{"formula": "Nb3V3Ir2", "sg": "R32", "xc": "r2SCAN", "quadrupole coupling size (V) [MHz]": 0.314, "highest NQR line (V) [MHz]": 0.062}
{"formula": "La2CoNi3Si4", "sg": "P-4m2", "xc": "r2SCAN", "quadrupole coupling size (Co) [MHz]": 37.7, "highest NQR line (Co) [MHz]": 8.08}
{"formula": "Ba2Pd4GaAs3", "sg": "P-4m2", "xc": "r2SCAN", "quadrupole coupling size (Ga) [MHz]": 11.1, "highest NQR line (Ga) [MHz]": 5.57}
{"formula": "Sc2NiPt2Zn", "sg": "Ibam", "xc": "r2SCAN", "quadrupole coupling size (Ni) [MHz]": 3.54, "highest NQR line (Ni) [MHz]": 1.92, "field gradient Vzz (Zn) [×10²¹ V/m²]": 2.55, "field gradient's asymmetry (Zn)": 0.40, "quadrupole coupling size (Zn) [MHz]": 7.52, "highest NQR line (Zn) [MHz]": 2.19}